the gas-phase protolysis PtF6 + CH3OH → Pt(CH3O)F5 + HF by ωB97X-D3(BJ) (remark: a species has a lower, rearranged form) → molar reaction entropy Δ_rS at T = 298 K and p = 1 bar 3.3 J/(mol K), reaction zero-point energy change ΔE_ZPE -12.2 kJ/mol
the gas-phase abstraction Ir(Me-amd)(CO)2 + H → Ir(CH3NC(CH2)NCH3)(CO)2 + H2, Me-amd: N,N'-dimethylacetamidinate by ωB97X-D3(BJ) → molar reaction entropy Δ_rS at T = 298 K and p = 1 bar 13.8 J/(mol K), reaction zero-point energy change ΔE_ZPE -9.1 kJ/mol
gas-phase protolysis Ru(CH3)Cp(CO)2 + CH3CH2OH → Ru(CH3CH2O)Cp(CO)2 + CH4 by ωB97X-D3(BJ) → molar reaction entropy Δ_rS at T = 298 K and p = 1 bar -32.9 J/(mol K), reaction zero-point energy change ΔE_ZPE -6.5 kJ/mol
vapor-phase conversion of AlH2Cl and BH3 into AlH3 and BH2Cl by exchange of ligands by ωB97X-D3(BJ) → molar reaction entropy Δ_rS at T = 298 K and p = 1 bar 0.4 J/(mol K), reaction zero-point energy change ΔE_ZPE -2.8 kJ/mol
oxidative addition [Rh(Me-amd)(CO)] + H2S → [RhH(Me-amd)(SH)(CO)] in the gas phase, Me-amd: N,N'-dimethylacetamidinate by ωB97X-D3(BJ) → molar reaction entropy Δ_rS at T = 298 K and p = 1 bar -155.2 J/(mol K), reaction zero-point energy change ΔE_ZPE 7.8 kJ/mol
the gas-phase reaction Hf(N(CH3)2)3Cp + SiH3NHSiH3 → Hf(N(SiH3)2)(N(CH3)2)2Cp + HN(CH3)2, second reactant: a molecular model of an imide bridge; surface modeled: silicon nitride by ωB97X-D3(BJ) → molar reaction entropy Δ_rS at T = 298 K and p = 1 bar -26.5 J/(mol K)
vapor-phase conversion of WBr5 and TiCl4 into WBr4Cl and TiBrCl3 by exchange of ligands by ωB97X-D3(BJ) → molar reaction entropy Δ_rS at T = 298 K and p = 1 bar 12.2 J/(mol K), reaction zero-point energy change ΔE_ZPE 0.3 kJ/mol
the gas-phase protolysis InCp + HCl → InCl + CpH by ωB97X-D3(BJ) → molar reaction entropy Δ_rS at T = 298 K and p = 1 bar 23.4 J/(mol K), reaction zero-point energy change ΔE_ZPE 10.4 kJ/mol